the reaction Ti(NH3)F2* → TiF2* + NH3* on N/Ti-terminated TiN(100) was studied in harmonic transition-state theory on rev-vdW-DF2 (remark: this method missed its lab check on barriers), where its log10 of the forward rate constant in s⁻¹ (200 °C) equals 6.8, its log10 of the forward rate constant in s⁻¹ (300 °C) equals 7.8, its log10 of the forward rate constant in s⁻¹ (400 °C) equals 8.5 and its log10 of the backward rate constant in s⁻¹ (300 °C, per site at unit coverages) equals 9.4.
MnP-type RhSi was studied in r2SCAN+SOC (remark: not checked against measurements), where its Fermi surface area summed over both spins equals 10.4 Å⁻², its mean Fermi velocity equals 3.64 ×10⁵ m/s and its density of states at the Fermi level equals 0.268 states/(eV atom).
Within harmonic transition-state theory on r2SCAN+rVV10//rev-vdW-DF2, the elementary step CH2NH* + * → CH2N* + H* on tetragonal MoSi2(112) with Si termination (remark: the same calculation in rev-vdW-DF2 missed its lab check on barriers) is found to have a log10 of the forward rate constant in s⁻¹ (200 °C) of -0.1, a log10 of the forward rate constant in s⁻¹ (300 °C) of 2.2, a log10 of the forward rate constant in s⁻¹ (400 °C) of 3.7, a log10 of the backward rate constant in s⁻¹ (300 °C, per site at unit coverages) of 0.1 and a log10 of the reaction probability per collision from the gas (300 °C) of 0.0.
Within PBEsol ΔSCF on r2SCAN+rVV10 geometries, a C atom (in a molecule with no bond to the surface; bonded to 2 O and C) of intact adsorbed acetic acid on a-SiO2 (4.1 OH/nm²) (adsorbate coverage of 0.69 per nm²) (remark: its lab check passed, but had no case like this; one small patch, and a learned potential made the glass; the surface is metastable, as it has a lower form) is found to have a core-level C 1s binding energy (from the vacuum level of the adsorbate-free surface, calibrated to one measured line) of 295.16 eV.
Within rev-vdW-DF2, direct CO dissociation (CO* → C* + O*) on O-covered Ru(0001) with 11.8 O adatoms per nm² before reaction (lateral cell area: 1.02 nm²) (remark: this method missed its lab check on clean surfaces' barriers) is found to have an activation barrier from the adsorbed reactant of 3.91 eV, a reverse activation barrier from the separately adsorbed products of 1.67 eV, an energy of the transition state relative to the gas-phase reactant of 2.25 eV and an energy of the transition state less that on the clean surface, both relative to the gas of 2.25 eV.
Within transition-state theory on r2SCAN+rVV10 (no better than guessing on published processes), the initial uptake of MoO2Cl2 after the inhibitor acetylacetone (enol) (100 Pa; a layer with a one-molecule gap in each cell wherever it stays) on bare W(110) surface relative to amorphous HfO2 with 6.7 OH nm⁻² (precursor pressure of 10 Pa) (remark: this method missed its lab check on sticking probabilities; first steps on ideal surfaces, not a film's selectivity; one patch of a glass that a learned potential made; this approach missed its lab check on selectivity; uptake on HfO2 is rough; uptake on W(110) may be too high) is found to have a log10 of the uptake rate on W(110) over that on HfO2 (250 °C) of 0.0 and a log10 of the uptake rate on W(110) over that on HfO2 (400 °C) of 0.1.
Within r2SCAN, an O atom (bonded to 3 In and 1 Zn; 3.89 Å from the defect) at an O vacancy holding two H (charge 0; as two H on metals; the missing O was bonded to 1 In and 2 Zn; nearest metals Zn at 2.2 Å, In at 2.2 Å, Zn at 2.4 Å, In at 2.9 Å and Zn at 3.2 Å) in In-Ga-Zn oxide (amorphous, 2:1:3 metal atomic ratio) (remark: not checked against measurements; a learned potential made the glass; with the core hole its sign may differ) is found to have an initial-state O 1s binding-energy shift (relative to its element's mean in the defect-free film) of 0.24 eV and an initial-state O 1s binding-energy shift (relative to the same atom without the defect) of 0.07 eV.
the Al(111)/wz-ZnO(0001)/Al(111) heterostructure under short-circuit conditions (8 cation planes thick, fcc Al strained to fit the film, single domain) was studied in LDA on r2SCAN+rVV10 geometries (remark: the same calculation in r2SCAN+rVV10 missed its lab check; an electrode reconstructed; an interface reacted; sensitive to the k-mesh; carriers spilled into the film in r2SCAN+rVV10, so barriers and fields reflect a pinned band edge, not the interface; includes any change in the interface's bonding), where its change in the electron barrier on polarization switching (pointing away from the electrode minus toward it) equals -0.02 eV.
layered hexagonal phase of GaN containing zinc at 16.7% and silicon at 16.7% of the cation sites, constrained to stay flat (fully relaxed, single Ga32Zn8Si8N48 SQS) was studied in PBEsol (remark: not checked against measurements), where its energy relative to the wurtzite phase equals 448.6 meV per formula unit.
Within HSE06 on r2SCAN geometries, the recoil ejection of F from the surface of Si(111) with singly terminated top-layer atoms (5.2 per nm² carrying F instead of Cl, any others keeping Cl) (primary knock-on atom F, 0.45 Å deeper than the outermost atom, 1 F–Si bond to the slab, directed along the normal toward vacuum, 1.15 nm² cell, 0 K) (remark: the same calculation in r2SCAN missed its lab check on differences between elements' cohesive energies) is found to have a frozen-atom removal energy (to take neutral F far away with every atom frozen) of 5.60 eV.
Within transition-state theory on r2SCAN+rVV10 (no better than guessing on published processes), the initial uptake of HfCl4 after the inhibitor 1-hexyne (100 Pa; a layer with a one-molecule gap in each cell wherever it stays) on bare W(110) surface versus an amorphous Si3N4 surface with 4.3 NH2 per nm² and 4.3 NH per nm² (precursor pressure of 10 Pa) (remark: this method missed its lab check on sticking probabilities; first steps on ideal surfaces, not a film's selectivity; one patch of a glass that a learned potential made; the slab has a lower form; this approach missed its lab check on selectivity; uptake on Si3N4 may be too high; uptake on W(110) is rough) is found to have a log10 of the uptake rate on W(110) over that on Si3N4 (150 °C) of -15.4.
Within harmonic transition-state theory on rev-vdW-DF2, the reaction Al(dmap)(CH3)2* → Al(dmap)(CH3)* + CH3* on Cu(111) (dmap: 1-dimethylamino-2-propoxide) (remark: this method missed its lab check on barriers) is found to have a log10 of the forward rate constant in s⁻¹ (200 °C) of 6.3, a log10 of the forward rate constant in s⁻¹ (300 °C) of 7.3, a log10 of the forward rate constant in s⁻¹ (400 °C) of 8.0, a log10 of the backward rate constant in s⁻¹ (300 °C, per site at unit coverages) of 8.0 and a log10 of the reaction probability per collision from the gas (300 °C) of -2.7.
C2H5(ads) → CH3(ads) + CH2(ads) on Mo3Si(110) with Si termination was studied in harmonic transition-state theory on optB88-vdW//rev-vdW-DF2 (remark: the same calculation in rev-vdW-DF2 missed its lab check on barriers), where its log10 of the forward rate constant in s⁻¹ (200 °C) equals -8.1, its log10 of the forward rate constant in s⁻¹ (300 °C) equals -4.6, its log10 of the forward rate constant in s⁻¹ (400 °C) equals -2.1 and its log10 of the backward rate constant in s⁻¹ (300 °C, per site at unit coverages) equals -3.0.
N on O's site in amorphous In-Ga oxide (In:Ga = 1:1) (at an O site originally bonded to In at 2.05 Å, In at 2.06 Å, In at 2.09 Å) was studied in DD-PBE0 (remark: a learned potential made the glass; not checked against measurements, and a related check on crystals missed; a single hole may be bound too weakly; one site in one model), where its transition level below conduction band (+1/0) equals 0.77 eV, its transition level below conduction band (0/-1) equals 0.79 eV, its transition level above valence band (+1/0) equals 2.68 eV and its transition level above valence band (0/-1) equals 2.66 eV.
Within HSE06 (partly with r2SCAN force constants) + T-matrix and Boltzmann transport, an antimony dopant on an aluminum site in α-Al2O3 (defects of charge +2 at 1 × 10²⁰ cm⁻³, no scattering by free electrons or holes) (remark: the same calculation in r2SCAN missed its lab check on dopants that give free carriers; the defect's scattering is probably a little low) is found to have a mean phonon-defect scattering rate from the force-constant change alone (2 THz) of 0.21 ns⁻¹, a mean phonon-defect scattering rate from the force-constant change alone (3 THz) of 1.2 ns⁻¹, a mean phonon-defect scattering rate from the force-constant change alone (4 THz) of 4.1 ns⁻¹, a mean phonon-defect scattering rate from the force-constant change alone (6 THz) of 28 ns⁻¹, a mean phonon-defect scattering rate from the force-constant change alone (8 THz) of 77 ns⁻¹ and a mean phonon-defect scattering rate from the force-constant change alone (12 THz) of 140 ns⁻¹.
A tin dopant on a silicon site in beta-N4Si3 (isotropic average, with 1e20 neutral defects per cm³) was studied in HSE06 (partly with r2SCAN force constants) + T-matrix and Boltzmann transport (remark: the same calculation in r2SCAN missed its lab check; may not be converged in the phonon mesh; this method makes the pure crystal's conductivity far too high; a defect's relative effect may be much too large), where its reduction of the lattice thermal conductivity at 300 K equals 66 %.
An O atom (neighbours Zn at 2.03 Å (which has 5 O), In at 2.16 Å (5 O), Zn at 2.17 Å (5 O), In at 2.27 Å (5 O); 2.69 Å from the defect) at interstitial H (charge -1; as H on metal; nearest metals In at 1.9 Å, In at 2.0 Å, Zn at 3.3 Å, Zn at 3.3 Å and Ga at 3.3 Å) in a-InGaZnO4 was studied in r2SCAN ΔSCF (remark: not checked against measurements; a learned potential made the glass; usually not the lowest form at this charge; without the cell's charged background, about 0.2 eV higher per unit of positive charge), where its core-level O 1s binding-energy shift (relative to its element's mean in the defect-free film) equals -0.89 eV.
A vacancy on the phosphorus sublattice in zincblende InP (space group F-43m, no. 216) (charge +3, atom: In with 3 P at 2.49 Å, 3.1 Å from the defect) was studied in r2SCAN ΔSCF (remark: such values missed their lab check, which had only other elements; one k-point can split like atoms by about 0.3 eV), where its core-level In 3d binding-energy shift (relative to the perfect crystal) equals 1.26 eV, its initial-state part of the In 3d shift (relative to the perfect crystal) equals 1.29 eV and its final-state (screening) part of the In 3d shift (relative to the perfect crystal) equals -0.03 eV.
HCO(ads) on NiSi(111) with Ni/Si termination was studied in rev-vdW-DF2, where its shortest bond from adsorbate C to surface Si equals 1.94 Å, its shortest bond from adsorbate O to surface Si equals 1.70 Å, its C-H bond length within the adsorbate equals 1.10 Å and its C-O bond length within the adsorbate equals 1.44 Å.
Within r2SCAN, interstitial boron in fcc Rh (in the energetically most favorable arrangement on its migration route) (remark: the same calculation in PBEsol missed its lab check) is found to have a relaxation volume of 8.7 Å³.
A C atom (bonded to 3 H and Si; one of 3 alike) of intact adsorbed SiMe3Cl on fluorinated monoclinic HfO2(-111), with 18.3 F per nm² (coverage 0.76 per nm²) was studied in r2SCAN on r2SCAN+rVV10 geometries (remark: the surface is metastable, as it has a lower form; a bond of the surface opens), where its Bader charge of C (ground state) equals -0.72 e, its Bader charge of C (with the core hole, counting its charge) equals -1.42 e, its adsorbate's gain of Bader electrons with the core hole (which overstates the charge transfer) equals 0.06 and its range of the initial-state C 1s shifts over the like atoms (highest less lowest) equals 0.28 eV.
Within ωB97X-D3(BJ), the gas-phase addition of H2 to MoO2Br2 to form Mo(OH)2Br2 is found to have a reaction entropy at 298 K and 1 bar of -88.6 J/(mol K) and a zero-point contribution to the reaction enthalpy of 25.4 kJ/mol.
Within HSE06 on r2SCAN geometries, a Ga atom (bonded to 5 O; 3.87 Å from the defect) at interstitial H (charge +1; as a hydroxyl; nearest metals Zn at 2.4 Å, Zn at 2.5 Å, Ga at 2.6 Å, Zn at 2.7 Å and In at 2.7 Å) in In-Ga-Zn oxide (amorphous, 1:3:2 metal atomic ratio) (remark: such values missed their lab check; a learned potential made the glass) is found to have a quadrupole coupling C_Q of ⁷¹Ga of -20.3 MHz.
Within PBEsol+SOC + Landauer transport, the C54 TiSi2(001) / C11b WSi2(110) junction (listed from the bottom up, strained by up to 2.7%, close-packed rows parallel, with a the shortest axis and c the longest) (remark: the same calculation in r2SCAN missed its lab check on sharp joins of pure metals; an idealized interface; sensitive to the cell, as the crystal has few channels) is found to have a specific resistance of 8.63 fΩ m², a mean electron reflection probability (incident from the lower TiSi2) of 86.2 %, a mean electron reflection probability (incident from the upper WSi2) of 45.7 % and a Landauer conductance per area of 0.07644 ×10¹⁵ S/m².
Al(Me-amd)(CH3)2 adsorbed on Al-terminated θ-CuAl2(001) (Me-amd: N,N'-dimethylacetamidinate) was studied in rev-vdW-DF2 (remark: some starts fell apart, so it may be short-lived), where its shortest bond from adsorbate N to surface Al equals 1.95 Å, its shortest bond from adsorbate C to surface Al equals 2.11 Å, its longest Al-C bond length within the adsorbate equals 2.51 Å, its longest Al-N bond length within the adsorbate equals 1.99 Å, its longest C-N bond length within the adsorbate equals 1.54 Å and its C-C bond length within the adsorbate equals 1.53 Å.
gaseous MgCp(NHMe) (name: (cyclopentadienyl)(methylamido)magnesium) was studied in ωB97X-D3(BJ), where its Hirshfeld charge on the Mg atom equals 0.57 e, its Hirshfeld charge on the cyclopentadienyl ligand equals -0.20 e and its Hirshfeld charge on the methylamido ligand equals -0.36 e.
A Zn atom (bonded to 4 O; 3.41 Å from the defect) at an O vacancy holding one H (charge +1; as H on metal; the missing O was bonded to 4 In; nearest metals In at 2.2 Å, In at 2.2 Å, In at 2.5 Å, In at 3.1 Å and Zn at 3.4 Å) in In-Ga-Zn oxide (amorphous, 10:1:1 metal atomic ratio) was studied in r2SCAN (remark: such values missed their lab check; a learned potential made the glass), where its quadrupole coupling C_Q of ⁶⁷Zn equals -16.0 MHz and its field-gradient asymmetry η equals 0.83.
oxygen vacancy (V_O) close to the interface between amorphous Al2O3 and amorphous InGaZn4O7 (5.2 Å into the amorphous Al2O3 from interface 1, total charge +1, reaction: H in the O vacancy → the vacancy + H on a nearby anion) was studied in HSE06 (remark: one path at one site in one model; the products have a lower arrangement; not checked against measurements), where its reaction energy (final less initial state) equals 2.58 eV.
Within r2SCAN, a Zn atom (bonded to 5 O; to 4 O without the defect; 3.98 Å from the defect) at an O vacancy (charge +2; the missing O was bonded to 1 In and 3 Zn; nearest metals In at 2.1 Å, Zn at 2.3 Å, Zn at 2.7 Å, Zn at 3.1 Å and Zn at 3.2 Å) in amorphous In-Zn-O with In:Zn = 1:3 (remark: such values missed their lab check; a learned potential made the glass) is found to have a quadrupole coupling C_Q of ⁶⁷Zn of -24.7 MHz and a field-gradient asymmetry η of 0.53.
Within CCSD(T)//PBE0-D3(BJ), the gas-phase reaction Mg(tBu)2 → MgH(tBu) + Me2C=CH2 (remark: not checked against measurements) is found to have a reaction enthalpy at 298 K of 62.3 kJ/mol.
A nickel dopant on a silicon site in 4H-CSi (4H polytype, charge -2, spin 1, on the hexagonal site of Si, about C3v symmetry, nucleus: Si with 4 C at 1.83 to 1.91 Å, 3.06 Å from the atom with the most spin, mean of 6 alike) was studied in PBEsol on HSE06 geometries, where its net spin on the atom (in its Voronoi cell) equals 0.018 electrons.
the reaction IrCl(CO)3(g) + 1/2 [AlI3]2(g) → Ir(s) + AlClI2(g) + 3 CO(g) + 1/2 I2(g) was studied in RPBE//rev-vdW-DF2 (remark: this method missed its lab check, putting depositions too far uphill), where its electronic reaction energy equals 2.33 eV, its reaction free energy with each gas at 1 bar (200 °C) equals 0.11 eV, its reaction free energy with each gas at 1 bar (300 °C) equals -0.31 eV and its reaction free energy with each gas at 1 bar (400 °C) equals -0.72 eV.